formula	symmetry	system	functional	remark	C_Q(⁴⁷Ti) [MHz]
rutile TiO₂	P4₂/mnm	copper substituting for titanium, charge -1, spin 1, about D2h symmetry, nucleus: Ti with 6 O at 1.92 to 2.00 Å, 3.54 Å from the atom with the most spin, mean of 4 alike	r2SCAN on HSE06 geometries	not checked against measurements	-19.4